Calculated properties

PET-OMat-S (machine-learned potential) run on Pb2Hg2Se3Te (space group P3m1, trigonal) finished: Voigt–Reuss–Hill shear modulus = 13.39 GPa, VRH Young's modulus = 35.70 GPa, Poisson's ratio (Hill) = 0.333, polycrystalline longitudinal sound velocity = 2.662 km/s, polycrystalline shear wave velocity = 1.331 km/s, θD from elastic constants = 139.4 K